Simulation summary

Compound & Symmetry & measured & Functional & Refractive index from the r2SCAN meta-GGA & Birefringence calculated with r²SCAN \\
\hline
elpasolite Cs2LiYCl6 & Fm-3m & refractive index = 1.81 (at 305 nm) & r²SCAN, on the structure from r²SCAN+rVV10, of the electrons alone, at long wavelengths & 1.693 & 0.000 \\
KNaSe3 & Cmc21 & - & r²SCAN, on the structure from PBE, of the electrons alone & 2.464 & 1.077 \\
stibioclaudetite (SbAsO3) & - & - & r²SCAN, on the structure from HSE06+D3, of the electrons alone, at long wavelengths & 2.073 & 0.209 \\
NaSbBr2F2 & P-1 & - & r²SCAN, on the structure from r²SCAN, of the electrons alone, at long wavelengths & 1.884 & 0.416 \\
PdAsSe & C2/c & - & r²SCAN, on the structure from r²SCAN+rVV10, of the electrons alone, at long wavelengths & 3.862 & 1.080 \\
Ca2(CN2)F2 & P21/m & - & r²SCAN, on the structure from HSE06, of the electrons alone, at long wavelengths & 1.650 & 0.263 \\
Rb3TaO4 & Cmc2_1 & - & r²SCAN, on the structure from r²SCAN+rVV10, of the electrons alone, at long wavelengths & 1.608 & 0.007 \\
K2Ti6O13 & C2/m & - & r²SCAN, on the structure from HSE06, of the electrons alone, at long wavelengths & 1.911 & 0.456 \\
PbBiO2I & Cmcm & - & r²SCAN, on the structure from HSE06, of the electrons alone, at long wavelengths & 2.482 & 0.162 \\
TiO(SeO3) & P21/c & - & r²SCAN, on the structure from HSE06, of the electrons alone, at long wavelengths & 2.046 & 0.179 \\